GaAs0.5P0.5/Al0.375Ga0.625As0.5P0.5 on GaAs0.5P0.5(110)
functional: HSE06 with spin–orbit coupling
E<sub>c</sub>(Al<sub>0.375</sub>Ga<sub>0.625</sub>As<sub>0.5</sub>P<sub>0.5</sub>) - E<sub>c</sub>(GaAs<sub>0.5</sub>P<sub>0.5</sub>): -0.201 eV
E<sub>v</sub>(GaAs<sub>0.5</sub>P<sub>0.5</sub>) - E<sub>v</sub>(Al<sub>0.375</sub>Ga<sub>0.625</sub>As<sub>0.5</sub>P<sub>0.5</sub>): 0.211 eV
theoretical band gap E<sub>g</sub> of GaAs<sub>0.5</sub>P<sub>0.5</sub>: 2.013 eV
theoretical band gap E<sub>g</sub> of Al<sub>0.375</sub>Ga<sub>0.625</sub>As<sub>0.5</sub>P<sub>0.5</sub>: 2.023 eV

InAs/In<sub>0.1875</sub>Al<sub>0.3125</sub>Ga<sub>0.5</sub>As heterojunction (substrate: InP(001))
functional: HSE06 with spin–orbit coupling
E<sub>c</sub>(In<sub>0.1875</sub>Al<sub>0.3125</sub>Ga<sub>0.5</sub>As) - E<sub>c</sub>(InAs): 0.618 eV
E<sub>v</sub>(InAs) - E<sub>v</sub>(In<sub>0.1875</sub>Al<sub>0.3125</sub>Ga<sub>0.5</sub>As): 0.208 eV
theoretical band gap E<sub>g</sub> of InAs: 0.319 eV
theoretical band gap E<sub>g</sub> of In<sub>0.1875</sub>Al<sub>0.3125</sub>Ga<sub>0.5</sub>As: 1.145 eV

Sn<sub>0.125</sub>Ge<sub>0.875</sub>/GaAs heterojunction (substrate: AlAs<sub>0.8125</sub>Sb<sub>0.1875</sub>(110))
functional: HSE06 with spin–orbit coupling
remark: this method failed a lab check: barrier for electrons
E<sub>c</sub>(GaAs) - E<sub>c</sub>(Sn0.125Ge0.875): 0.034 eV

GaP<sub>0.125</sub>As<sub>0.875</sub>/Al<sub>0.8125</sub>Ga<sub>0.1875</sub>As<sub>0.8125</sub>P<sub>0.1875</sub> heterojunction (substrate: GaAs<sub>0.625</sub>P<sub>0.375</sub>(001))
functional: HSE06 with spin–orbit coupling
E<sub>c</sub>(Al0.8125Ga0.1875As0.8125P0.1875) - E<sub>c</sub>(GaP0.125As0.875): -0.139 eV
E<sub>v</sub>(GaP0.125As0.875) - E<sub>v</sub>(Al0.8125Ga0.1875As0.8125P0.1875): 0.521 eV
theoretical band gap E<sub>g</sub> of GaP0.125As0.875: 1.514 eV
theoretical band gap E<sub>g</sub> of Al<sub>0.8125</sub>Ga<sub>0.1875</sub>As<sub>0.8125</sub>P<sub>0.1875</sub>: 1.896 eV